First-principles data

Within rev-vdW-DF2, a freestanding 2H-phase WSe$_2$ monolayer with one W atom replaced by Ta under 4% in-plane biaxial tension (remark: not checked against measurements) is found to have a formation energy of the neutral defect, referenced to bcc Ta and bcc W of -0.90 eV.
an adatom of F on free-standing monolayer MoS2 (2H) under 4% biaxial tension was studied in HSE06 hybrid DFT (remark: depends on the cell's size; not checked against measurements), where its E$_{form}$ (neutral, from F$_2$ gas) equals -0.40 eV.